Formula	Case	Theory	Remark	Shortest lattice parameter of the pseudocubic cell [Å]	Intermediate-length cell edge in the pseudocubic setting [Å]	Long-axis lattice parameter of the pseudocubic cell [Å]
monoclinic (P21/c) ZrO2 with Si on 6.25% of the cation sites	clamped to the polar phase's (001) plane at -1% biaxial strain, in its own lowest orientation, one quasi-random Zr30Si2O64 cell	r2SCAN+rVV10	not checked against measurements; the monoclinic phase is strongly distorted	4.998	5.253	5.406
antipolar o-Hf₀.₅Zr₀.₅O₂ (Pbca) with 3.12% Ca cation substitution compensated by 1.56% vacancies on the O sublattice	in-plane cell vectors of the polar phase's (001) plane scaled by +3% biaxial strain, own orientation of lowest energy, one special quasi-random Zr₁₆Hf₁₅CaO₆₃ cell	DFT (LDA)	not checked against measurements	4.853	5.151	5.355